Computed values

Task: estimate the GW (G0W0 from r2SCAN) result for a Se dopant on a S site (site 3 of 5) in a sheet of Mo₃S₅Te (1 out of 15).
Answer: computed widest gap near the Fermi level 2.344 eV and computed gap between filled and empty levels 2.344 eV

Q: What does DFT-r2SCAN give for monoclinic RuOsTe₂Se₂ (C2, monoclinic)?
A: The energy of formation is -0.26 eV per atom.